DFT results

At the HSE06 level, SnBi<sub>4</sub>S<sub>7</sub> [P-3m1, No. 164] shows a calculated smallest direct gap of 1.138 eV.

At the WC level, Mg<sub>5</sub>SnS<sub>4</sub>Te<sub>2</sub> [P3m1, No. 156] shows a calculated smallest direct gap of 1.268 eV.

According to GGA-PBEsol, Be<sub>4</sub>CdSe<sub>2</sub>Te<sub>3</sub> [R3m, No. 160] has a calculated smallest direct gap of 1.908 eV.

At the HSE06 level, ordered Sc<sub>2</sub>Si<sub>0.5</sub>Ge<sub>0.5</sub>O<sub>5</sub> [I-4m2, No. 119] (shear strain of +4.5% between the [110] and [001] directions) shows a calculated smallest direct gap of 4.575 eV, an energy relative to the unstrained cell of 7.225 meV/atom and a shear stress of 4.004 GPa.

At the PBE0 level, Ba<sub>2</sub>La<sub>2</sub>O<sub>5</sub> [P2<sub>1</sub>/c, No. 14] (+0.75% isotropic strain within the (001) plane) shows a calculated smallest direct gap of 6.044 eV.

According to AM05, Pb<sub>2</sub>SiTeSe<sub>3</sub> [P2<sub>1</sub>/m, No. 11] has a calculated smallest direct gap of 1.015 eV.

At the HSE06 level, MgCd6ZnS8 [P-42m] shows a calculated smallest direct gap of 2.517 eV.

According to TASK, Rb2PbCd2Se4 [C2/m] (at 4 GPa) has a calculated smallest direct gap of 2.900 eV.

According to HSE06, Hg<sub>3</sub>PI<sub>3</sub> [Pm, No. 6] (at the lattice parameters of Hg<sub>3</sub>AsI<sub>3</sub>) has a calculated smallest direct gap of 1.321 eV and a hole mass (harmonic mean over directions) of 0.472 m_e.

At the MN15 level, PbMgS<sub>2</sub> [I-42d, No. 122] shows a calculated smallest direct gap of 3.625 eV.

At the HSE06 level, Ba<sub>2</sub>UZnO<sub>6</sub> [Fm-3m, No. 225] (+3% isotropic strain within the (001) plane) shows a calculated smallest direct gap of 3.558 eV.

At the r²SCAN level, RbCdCl<sub>2</sub>Br [P4/mmm, No. 123] (at the lattice parameters of CsCdCl<sub>2</sub>Br) shows a calculated smallest direct gap of 2.540 eV.

At the DD-PBE0 level, mercury oxide [P3<sub>2</sub>21, No. 154] shows a calculated smallest direct gap of 2.922 eV.

At the r²SCAN level, In<sub>2</sub>Al<sub>4</sub>As<sub>5</sub>Sb [P3m1, No. 156] (-0.5% isotropic strain within the (0001) plane) shows a calculated smallest direct gap of 0.875 eV.

According to evGW0@r2SCAN, TeAsBr [P3m1, No. 156] has a calculated smallest direct gap of 1.780 eV.

According to SCAN0, C<sub>11</sub>H<sub>20</sub>N<sub>2</sub>O<sub>3</sub> [P1, No. 1] has a calculated smallest direct gap of 7.548 eV.